DFT results

When the formation of [AlF5(H2O)]²⁻ from [AlF4(H2O)2]⁻ and F⁻ with loss of H2O in aqueous solution is calculated with PBE0-D3(BJ)/SMD//B3LYP-D4 with 12 explicit outer waters (remark: the same calculation in ωB97M-V/SMD missed its lab check; the method's mean absolute error on like measurements is 2.2 log units), the log10 of the stability constant at 25 °C is -2.7.
We ran PBE0-D3(BJ)/SMD//B3LYP-D4 with 12 explicit outer waters on the binding of SO4²⁻ to [Ni(H2O)6]²⁺ yielding [Ni(SO4)(H2O)5] + H2O in aqueous solution (ligand, in any protonation state: sulfate) (remark: the same calculation in ωB97M-V/SMD missed its lab check; the method's mean absolute error on like measurements is 2.2 log units) and found that its log10 of the stability constant at 25 °C is 5.2.
We ran ωB97M-V/SMD//B3LYP-D4 with no outer waters on the aqueous equilibrium [Ni(H2O)6]²⁺ + CHN4⁻ ⇌ [Ni(CHN4)(H2O)5]⁺ + H2O (ligand, in any protonation state: tetrazolate) (remark: this method missed its lab check; the method's mean absolute error on like measurements is 8.1 log units) and found that its log10 of the stability constant at 25 °C is 7.1 and its standard reaction free energy ΔG° at 25 °C is -40.4 kJ mol⁻¹.
When the aqueous complexation of [Al(H2O)6]³⁺ with the dianion C3H2O4²⁻ yielding [Al(C3H2O4)(H2O)4]⁺ plus 2 H2O (ligand, in any protonation state: malonate) is calculated with ωB97M-V/SMD//B3LYP-D4 with 12 explicit outer waters plus a DLPNO-CCSD(T) correction found without them (remark: the same calculation in ωB97M-V/SMD missed its lab check; the method's mean absolute error on like measurements is 2.3 log units), the log10 of the stability constant at 25 °C is 12.3.
We ran LC-ωPBE-D3(BJ)/SMD//B3LYP-D4 with no outer waters on the aqueous equilibrium [MnF4(H2O)2]⁻ + F⁻ ⇌ [MnF5]²⁻ + 2 H2O (remark: the same calculation in ωB97M-V/SMD missed its lab check; the method's mean absolute error on like measurements is 8.8 log units) and found that its log10 of the stability constant at 25 °C is 8.9.
We ran r2SCAN-D4/SMD//B3LYP-D4 with no outer waters on the aqueous equilibrium [Cu(H2O)6]²⁺ + F⁻ ⇌ [CuF(H2O)5]⁺ + H2O (remark: the same calculation in ωB97M-V/SMD missed its lab check; the method's mean absolute error on like measurements is 8.8 log units) and found that its log10 of the stability constant at 25 °C is 17.6.
We ran ωB97M-V/SMD//B3LYP-D4 with 12 explicit outer waters on the aqueous equilibrium [Ni(H2O)6]²⁺ + P2O7⁴⁻ ⇌ [Ni(P2O7)(H2O)4]²⁻ + 2 H2O (ligand, in any protonation state: pyrophosphate) (remark: this method missed its lab check; the method's mean absolute error on like measurements is 1.8 log units) and found that its log10 of the stability constant at 25 °C is 14.0 and its standard reaction free energy ΔG° at 25 °C is -79.9 kJ mol⁻¹.
When the formation of [RuF6]²⁻ from [RuF5(H2O)]⁻ and F⁻ with loss of H2O in aqueous solution is calculated with ωB97M-V/C-PCM//B3LYP-D4 with no outer waters (remark: the same calculation in ωB97M-V/SMD missed its lab check), the log10 of the stability constant at 25 °C is 14.3.